Computed values

NiTiGe (space group Pnma) / LDA / V/N 13.1 A^3/atom
BiLaNa2Se4 (space group P2/m) / HSE06 / V/N 27.8 A^3/atom
TaRbOIBr3 (space group P1) / HSE06+D3(BJ) / V/N 28.7 A^3/atom
Ga2InAsNSb (space group P1) / PBEsol (remark: doubtful: it relaxed to a cell whose proportions differ from the given one's by over 8%) / V/N 21.2 A^3/atom